{"compound": "V_P near the interface of an Al2O3 layer on the In-terminated InP(001) surface", "system": "1.9 Å into the InP from interface 2, the lower cation-terminated (001) face of InP against Al2O3, at a site bonded to 4 In", "method": "HSE06 hybrid DFT", "remark": "one site in one model; the defect moves or rebonds away from this site; this method missed its lab check", "isotropic In-115 hyperfine coupling of the atom with the most spin (charge state +2) [MHz]": 6344.6}
{"compound": "monoclinic hafnium dioxide", "space_group": "P2_1/c", "system": "Cu_{i}–Sn_{Hf} pair, charge 0, spin 1/2, about C1 symmetry, nucleus: O with 2 Hf at 2.02 to 2.12 Å and 1 Sn at 2.17 Å, 2.17 Å from the atom with the most spin", "method": "HSE06 hybrid DFT", "remark": "this charge is never the stable one", "isotropic ¹⁷O hyperfine coupling a [MHz]": -93.1, "axial ¹⁷O hyperfine coupling b (A∥ = a + 2b) [MHz]": -13.2, "quadrupole coupling eQVzz/h of ¹⁷O [MHz]": -1.97, "field-gradient asymmetry η": 0.47, "net spin on the atom (in its Voronoi cell) [electrons]": 0.085, "net s spin on the atom (in its PAW sphere) [electrons]": 0.011}
{"compound": "cubic boron arsenide", "space_group": "F-43m", "system": "H_{i}–C_{As} pair, charge -1, C3v symmetry, local vibrational mode: the 3rd highest of 7 found about its light atoms, 2-fold degenerate", "method": "r2SCAN meta-GGA", "remark": "further local modes may be missing", "harmonic wavenumber [cm-1]": 870, "harmonic wavenumber (64-site cell, one k-point) [cm-1]": 886, "harmonic wavenumber (¹³C in place of ¹²C at the defect's C) [cm-1]": 850}
{"compound": "wurtzite cadmium(II) sulfide", "space_group": "P6_3mc", "system": "Pt_{i} defect, using elemental reference phases for the atomic chemical potentials", "method": "rev-vdW-DF2 with HSE06 band edges", "remark": "a lower state may be missing; not checked against measurements", "formation energy with Fermi level in mid gap [eV]": 1.95, "most stable charge with Fermi level in mid gap [e]": 0.00}
{"compound": "amorphous indium zinc oxide with an atomic In:Zn ratio of 2:1", "system": "O atom (bonded to 3 In; to 3 In and 1 Zn without the defect; 2.67 Å from the defect) at an O vacancy holding two H (charge 0; as two H on metals; the missing O was bonded to 4 In; nearest metals In at 2.1 Å, In at 2.3 Å, In at 2.4 Å, In at 2.8 Å and Zn at 3.7 Å)", "method": "LAK on r²SCAN geometries", "remark": "such values missed their lab check; a learned potential made the glass", "quadrupole coupling C_Q of ¹⁷O [MHz]": 4.48}
{"compound": "bare Ta(110)", "system": "C atom (in C10H8Mg; bonded to H, 2 C and Mg; one of 5 alike) of reacted MgCp2 (split into C10H8Mg (on Ta) and 2 × H (on Ta)), coverage 0.81 per nm²", "method": "r²SCAN on r²SCAN+rVV10 geometries", "remark": "other products may be lower", "Bader charge of C (ground state) [e]": -0.34, "Bader charge of C (with the core hole, counting its charge) [e]": -1.32, "adsorbate's gain of Bader electrons with the core hole (which overstates the charge transfer)": 0.73, "range of the initial-state C 1s shifts over the like atoms (highest less lowest) [eV]": 0.61}
{"compound": "ZnInGaO4 (indium gallium zinc oxide)", "space_group": "R3m", "system": "W_{In} defect, ordered supercell, q = +2, 1 unpaired e⁻, free carriers excluded as phonon scatterers, 1×10²⁰ defects/cm³, averaged over all directions", "method": "HSE06 (partly with r²SCAN force constants) + T-matrix and Boltzmann transport", "remark": "the same calculation in r2SCAN missed its lab check on dopants that give free carriers; the defect's scattering is probably a little low; leaves out scattering by the defect's spin or reorientation; the change in the bonds probably reaches beyond the atoms calculated; the real, disordered material conducts heat much less well; probably a little high, from the phonon mesh", "reduction of the lattice thermal conductivity at 300 K [%]": 22, "added thermal resistivity at 300 K [m K/kW]": 12}
{"compound": "amorphous MgSiO3 network", "system": "one triplet O2 molecule, site of lowest insertion energy in one supercell, nearest atom of the unperturbed glass 2.33 Å from its center, tightest contact O–O 2.63 Å", "method": "r²SCAN+rVV10", "remark": "not checked against measurements; a learned potential made the glass; the search can miss sites where the gas takes an electron or reacts", "solution energy (from the free gas, negative if bound) [eV]": 0.10, "zero-point correction to the solution energy [eV]": 0.05}
{"compound": "a shorted capacitor of polar (Pca21) ZrO2 (001) between Mo(110) electrodes", "system": "8 cation planes thick, bcc Mo strained to fit the film, abrupt single-domain model, polarization counted from cubic fluorite, with 1/2 O added for each outermost cation at its top interface, polarized away from the top interface", "method": "LDA on r²SCAN+rVV10 geometries", "remark": "not checked against measurements", "out-of-plane electric field in the film (negative if it opposes the polarization) [MV/cm]": 1.1}
{"compound": "the aqueous cleavage of the Si-O bond of Si(CH2OH)(OH)2-OSiH3 (a cluster model of a low-k film or a silane's monolayer) by acid hydrolysis with H3O⁺", "system": "3 further explicit waters, etchant at 1 mol/L, associative path", "method": "ωB97M-V/SMD//B3LYP-D4", "remark": "this method missed its lab check; probably too high, as the hydronium must stay beside the bond", "gas-phase electronic part of the Gibbs energy barrier at 25 °C [kJ/mol]": -63.7, "continuum solvation part of the Gibbs energy barrier at 25 °C [kJ/mol]": 70.0, "zero-point part of the Gibbs energy barrier at 25 °C [kJ/mol]": 13.8, "thermal enthalpy part of the Gibbs energy barrier at 25 °C [kJ/mol]": -4.6, "entropic (-TΔS) part of the Gibbs energy barrier at 25 °C [kJ/mol]": 64.3}
{"compound": "subsurface N_i in W(110)", "system": "6 N* per cell, areal density 10.5 nm⁻², weakest-binding one moved to its minimum-energy site 2.15–4.3 Å under the surface, other N* staying adsorbed", "method": "BEEF-vdW on rescaled rev-vdW-DF2 geometries", "remark": "the same calculation in rev-vdW-DF2 missed its lab check on pure metals", "energy relative to N on the surface [eV]": 1.63}
{"compound": "isolated Re⁰–Tl⁰ atom pair", "system": "energies in the center-of-mass system, collision at zero impact parameter, lowest state found", "method": "scalar-relativistic PBE0", "remark": "not checked against measurements", "distance of closest approach (at 300 eV) [Å]": 1.030, "distance of closest approach (at 1000 eV) [Å]": 0.785, "distance of closest approach (at 3000 eV) [Å]": 0.592}